First-principles data

RPBE on rescaled rev-vdW-DF2 geometries predicts that substitutional C on one Si site 4.4 Å below the Si-terminated C54-TiSi2(111) surface (a < b < c setting, C relaxes off-site) (remark: the same calculation in rev-vdW-DF2 missed its lab check on pure metals; the clean surface is partly reconstructed) has a substitution energy of C for Si (C referenced to gas-phase CH4 minus 2 H2, Si to solid Si) of 4.20 eV.
RPBE on rescaled rev-vdW-DF2 geometries predicts that Cl in place of one Mo atom 0.7 Å below the Mo(111) surface (Cl relaxes off the site) (remark: the same calculation in rev-vdW-DF2 missed its lab check on pure metals) has a substitution energy of Cl for Mo (Cl referenced to gas-phase HCl minus ½ H2, Mo to solid Mo) of -0.41 eV and an energy change on moving the impurity to this site from an equivalent site 5.2 Å below the surface of -5.02 eV.